First-principles data

Ca4H6BrCl (C2/m), +0.75% biaxial strain in the (010) plane
functional: r2SCAN meta-GGA
average volume per atom: 14.7 Å³/atom

CsRb2KH4 (Cmmm)
functional: DFT (PBEsol)
average volume per atom: 26.1 Å³/atom

CaMg2H6 (P4/mmm), +0.8% biaxial strain in the (110) plane
functional: r2SCAN meta-GGA
average volume per atom: 11.9 Å³/atom

LiAgIn2Se4 (I-4)
functional: r2SCAN meta-GGA
average volume per atom: 27.2 Å³/atom

CuPN2 (I-42d), -1.6% biaxial strain in the (110) plane
functional: r2SCAN meta-GGA
average volume per atom: 9.4 Å³/atom

Ga2AlBN4 (P-42m)
functional: PET-OMAD-S (machine-learned potential)
average volume per atom: 9.6 Å³/atom

TiFeCo3Au (R3m)
functional: MACE-MPA-0 (machine-learned potential)
average volume per atom: 12.9 Å³/atom

SrCd2O3 (P-3m1)
functional: optPBE-vdW
average volume per atom: 14.9 Å³/atom